DFT results

crystal, space group, method, crystallographic density Dx [g/cm^3], ⟨dNN⟩ [angstrom], a [angstrom], lattice parameter b [angstrom], c-axis lattice parameter [angstrom], lattice parameter β (conventional cell) [deg]
monoclinic AgAuN2O6, #3, DFT-HSE06, 4.804, 1.459, 4.177, 4.965, 7.174, 94.79